{"compound": "Hg3STe2", "space_group": "Cc", "method": "r2SCAN+D3(BJ)-ATM", "enthalpy of formation [eV/atom]": -0.19}
{"compound": "In4As2NP", "space_group": "Cm", "method": "HSE06", "enthalpy of formation [eV/atom]": -0.09}
{"compound": "CuAg4", "space_group": "I4/mmm", "method": "PET-OMat-S (machine-learned potential)", "enthalpy of formation [eV/atom]": 0.04}
{"compound": "Pb4MgS4Se", "space_group": "C2/m", "method": "HSE06", "enthalpy of formation [eV/atom]": -0.74}